GW (G₀W₀@HSE06) gives orthorhombic C₂Cl₄N₃P in Cmcm (under 8 GPa) a calculated smallest direct gap of 5.641 eV.
r²SCAN+D3(BJ) gives monoclinic Ga₄Se₃S in Cm (sheared by +0.75% between the [010] and [100] axes) a calculated smallest direct gap of 1.588 eV.
PBE0 gives rhombohedral GaIn₃Se₃S in R3m (sheared by +3.6% between the [112̄0] and [0001] axes) a calculated smallest direct gap of 1.819 eV.
r²SCAN-L predicts that Cd6SnSSe6 in R3m (on the lattice of Pb6SnSSe6) (remark: doubtful: a control may not isolate what it is meant to, or may not be quite as described) has a calculated smallest direct gap of 0.416 eV.